Compound  Symmetry  Method  Remark  Energy of mixing from Ti2Cd and Ti2Cu in the I4/mmm structure [meV/atom]
Ti6Cd2Cu  #69  r2SCAN meta-GGA  doubtful: the cell and its end members may not have kept one structure  46.80